When NaCl-type LaAs is calculated with GGA-PBEsol (remark: without LO-TO splitting), the highest-frequency Γ mode without LO–TO splitting is 130 cm-1.
We ran r2SCAN+rVV10 on CoF2 (P42/mnm) (+0.8% biaxial strain in the (001) plane) and found that its theoretical band gap E$_{g}$ is 1.63 eV.
When tetragonal MoCSi (No. 107) (+1.6% biaxial strain in the (001) plane) is calculated with GGA-PBEsol (remark: without LO-TO splitting), the highest-frequency Γ mode without LO–TO splitting is 441 cm-1.
We ran PET-OMAD-S (machine-learned potential) on monoclinic InGa$_{5}$N$_{6}$ (No. 8) (+1.5% biaxial strain in the (001) plane) and found that its E$_{strained}$ − E$_{unstrained}$ is 4.914 meV per atom and its direction-averaged in-plane stress σ$_{ip}$ (positive for tension) is 4.314 GPa.
When tetragonal MnFePt$_{3}$Ni$_{3}$ (No. 115) (on the lattice of MnFeCo3Ni3) is calculated with GGA-PBEsol, the maximum spin magnetic moment on a single atom is 2.737 μ_B.
When tetragonal Fe$_{5}$Co$_{4}$Pd (No. 123) (+1% biaxial strain in the (001) plane) is calculated with GGA-PBE, the maximum spin magnetic moment on a single atom is 2.898 μ_B, the E$_{strained}$ − E$_{unstrained}$ is 1.169 meV per atom and the direction-averaged in-plane stress σ$_{ip}$ (positive for tension) is 1.597 GPa.
When Al2GeO5 (Pnma) is calculated with GGA-PBE, the mean atomic volume is 11.3 Å³/atom.
We ran r²SCAN on tetragonal Ba$_{3}$CaP$_{2}$O (No. 123) and found that its near-Fermi-level density of states (DOS, window half-width ≈ 0.2 eV) is 0.134 states/eV per atom.
When monoclinic Zn$_{4}$S$_{3}$Se (No. 6) is calculated with Stillinger-Weber (force field), the mean atomic volume is 20.7 Å³/atom.
We ran PET-MAD-S 1.6 (machine-learned potential) on tetragonal PbCd$_{2}$F$_{6}$ (No. 139) and found that its lowest zone-center optical phonon frequency (negative if imaginary) is 59.59 cm-1.
We ran GFN1-xTB (tight binding) on β-Si3N4 (P63/m) (+0.75% shear strain between [11-20] and [1-100]) and found that its m$_{e}$* is 1.26 m₀. As measured, Si3N4 (amorphous) has an electron mass of 0.5 m_e (film, approximate value).
We ran vdW-DF-cx on BaHgAsF (P4/nmm) and found that its mean atomic volume is 22.4 Å³/atom.
When M'-type YTaO$_{4}$ (+1.2% biaxial strain in the (010) plane) is calculated with PET-OMAD-S (machine-learned potential), the E$_{strained}$ − E$_{unstrained}$ is 3.642 meV per atom and the direction-averaged in-plane stress σ$_{ip}$ (positive for tension) is 3.933 GPa.
When MoReS2Se2 (P3m1) is calculated with optB88-vdW, the near-Fermi-level density of states (DOS, window half-width ≈ 0.2 eV) is 0.631 states/eV per atom.
We ran PET-OMat-S (machine-learned potential) on tetragonal GePbCSn (No. 115) and found that its lowest zone-center optical phonon frequency (negative if imaginary) is 39.88 cm-1.
We ran PET-OMat-S (machine-learned potential) on Zr2CrCN2 (P-3m1) (remark: without LO-TO splitting) and found that its highest-frequency Γ mode without LO–TO splitting is 591 cm-1.
We ran MACE-MPA-0 (machine-learned potential) on monoclinic Li$_{4}$CuCoO$_{4}$ (No. 10) (remark: without LO-TO splitting) and found that its highest-frequency Γ mode without LO–TO splitting is 549 cm-1.
We ran r2SCAN+rVV10 on trigonal Ga$_{4}$TeSe$_{2}$S (No. 156) and found that its mean atomic volume is 25.2 Å³/atom.
We ran GGA-PBE on tetragonal GeWO$_{5}$ (No. 107) (at 8 GPa) and found that its volumetric change is -5.704 %.
When tetragonal NbRh (No. 123) is calculated with LDA, the near-Fermi-level density of states (DOS, window half-width ≈ 0.2 eV) is 0.810 states/eV per atom, the Fermi-surface average of v$_{F}$ is 6.162 10⁵ m/s, the free-carrier plasma energy averaged over all directions is 7.744 eV, the ω$_{p}$ (basal plane) is 7.689 eV, the intraband plasma energy for polarisation parallel to the c axis is 7.852 eV and the mean ρ$_{0}$ × λ over crystal directions is 5.615 10⁻¹⁶ Ω m².
When β-Sn (No. 141) (+3% biaxial strain in the (001) plane) is calculated with GGA-PBEsol (remark: doubtful), the E$_{strained}$ − E$_{unstrained}$ is 14.81 meV per atom.
We ran GGA-PBE on rhombohedral GaSnN$_{2}$ (No. 166) (at 7.5 GPa) and found that its a-axis length is 3.206 Å, its unit cell dimension c is 15.82 Å, its ρ is 7.658 g cm⁻³ and its average nearest-neighbour interatomic distance is 2.235 Å.
When trigonal SnPtS$_{2}$Se$_{2}$ (No. 164) is calculated with LAK, the m$_{e}$* is 0.36 m₀.
When tetragonal Ag$_{2}$Se (No. 139) (+1% biaxial strain in the (001) plane) is calculated with GGA-PBE, the lowest zone-center optical phonon frequency (negative if imaginary) is 14.96 cm-1.
When orthorhombic NbMoN$_{2}$ (No. 25) is calculated with GGA-PBE, the near-Fermi-level density of states (DOS, window half-width ≈ 0.2 eV) is 0.410 states/eV per atom and the Fermi-surface average of v$_{F}$ is 4.400 10⁵ m/s.
We ran LDA on orthorhombic MgCd$_{2}$CuO$_{4}$ (No. 38) and found that its magnetic moment per atom is 0.00 μ_B/atom.
When trigonal HfZrS$_{2}$Se$_{2}$ (No. 164) is calculated with MACE-MPA-0+D3(BJ) (machine-learned potential), the lowest zone-center optical phonon frequency (negative if imaginary) is 22.87 cm-1.
When BeHgF3 (Pm-3m) is calculated with GGA-PBEsol, the near-Fermi-level density of states (DOS, window half-width ≈ 0.2 eV) is 0.335 states/eV per atom.
We ran revPBE on RuCoPdNi (Pmmm) (+3% biaxial strain in the (001) plane) and found that its theoretical band gap E$_{g}$ is 0.00 eV.
When tetragonal In$_{2}$PSb (No. 115) is calculated with r²SCAN, the lowest zone-center optical phonon frequency (negative if imaginary) is 50.61 cm-1.
We ran r²SCAN on monoclinic Ta$_{3}$SbN$_{4}$O$_{4}$ (No. 8) and found that its mean atomic volume is 13.6 Å³/atom.
When monoclinic WMo$_{3}$S$_{4}$Se$_{4}$ (No. 6) (-3% biaxial strain in the (001) plane) is calculated with PBE+D3(BJ), the theoretical direct gap E$_{g}$,dir is 0.963 eV.